When a Ga atom (bonded to 5 O; 3.07 Å from the defect) at interstitial H (charge -1; as H on metal; nearest metals Ga at 1.5 Å, Ga at 1.9 Å, Ga at 3.1 Å, Ga at 3.6 Å and In at 3.8 Å) in amorphous InGaZnO_x (In/Ga/Zn molar ratio 2/3/1) is calculated with r2SCAN (remark: not checked against measurements; a learned potential made the glass; usually not the lowest form at this charge; includes a lasting rearrangement of the glass; without the cell's charged background, about 0.2 eV higher per unit of positive charge; with the core hole its sign may differ), the Ga 1s BE shift (initial state only) vs. mean Ga BE of the defect-free film is 0.10 eV and the initial-state ΔBE(Ga 1s) vs. the same atom without the defect is 0.18 eV.